H at the Σ5 (210)[001] symmetric tilt grain boundary in fcc Ir, solute coverage of 1.21 nm⁻²; PBEsol (remark: the same calculation in r2SCAN missed its lab check); lowest segregation energy E_seg,min with respect to the most stable solute site in bulk Ir (negative if bound): -0.88 eV